DFT results

[Cd(C2O4)(OH)(H2O)3]⁻ anion in water, octahedral, singlet, ligand bound by 2 carboxyl O; ligand, in any protonation state: oxalate
functional: B3LYP-D4/C-PCM with 12 explicit outer waters
average bond distance between Cd and the carboxyl O of the ligand: 2.338 angstrom
average cadmium–hydroxide bond distance: 2.182 angstrom
mean Cd–O(H2O) bond length: 2.419 angstrom
number of H-bonds donated to outer-shell waters: 7
number of hydrogen bonds donated to the solute by outer-shell water molecules: 8